Formula	Symmetry	Case	Theory	Remark	Result
Li2NaS6Se3	Imm2	-	MACE-MPA-0 (machine-learned potential)	doubtful: it relaxed to a cell whose proportions differ from the given one's by over 8%	ΔHf -0.4 eV/atom
CoIr3Sb4Te4	R3	-	HSE03	-	calculated bandgap 1.0 eV
CuPdSc2	Fm-3m	-	rSCAN	-	density of electronic states g(E) within roughly 0.2 eV on either side of the Fermi level 0.669 states/eV per atom; ⟨vF⟩ 5.473 10⁵ m/s
InB4NP4	R3m	-	DFT-r2SCAN	-	ΔHf -0.4 eV/atom
Sc3Ga	I4/mmm	-	DFT-r2SCAN	-	ΔHf -0.3 eV/atom
Mg2SrO3	P-3m1	-	DFT-r2SCAN	-	ΔHf -2.8 eV/atom
GeMo2Si7W2	I4mm	P = 3 GPa	DFT-HSE06	-	density of electronic states g(E) within roughly 0.4 eV on either side of the Fermi level 0.065 states/eV per atom
CrTa3	P4/mmm	constrained to the Ta3W lattice	PBEsol+DMFT	-	largest persistent d-electron local moment in the paramagnet 0.944 μ_B; max. d-shell μ_inst 2.264 μ_B; ratio of the quasiparticle effective mass to the band mass 1.385
NbVCN	P-6m2	-	LAK	-	density of electronic states g(E) within roughly 0.2 eV on either side of the Fermi level 0.434 states/eV per atom; DOS spin polarization near EF 7.94 %; largest local magnetic moment (spin contribution) 0.982 μ_B
Cu3Pt2	R-3m	-	DFT-HSE06	-	mean atomic volume 13 Å³/atom
C3NbTaW	Fmm2	-	DFT-PBEsol	-	mean atomic volume 11 Å³/atom
CdInLa2	P4/mmm	-	SCAN+rVV10	-	mean atomic volume 30 Å³/atom
LiZn2GaS4	I-42m	at 10 GPa	DFT-r2SCAN	-	calculated minimum vertical band gap 3.567 eV
Cu4PbSnTe6	Cm	-	DFT-HSE06	-	density of electronic states g(E) within roughly 0.4 eV on either side of the Fermi level 0.138 states/eV per atom
MoSe8W3	P-6m2	(0001) biaxial strain, ε = -2.4%	PBE0	-	calculated minimum vertical band gap 2.757 eV
Al3N7Sc4	R-3m	-	DFT-r2SCAN	-	ΔHf -1.8 eV/atom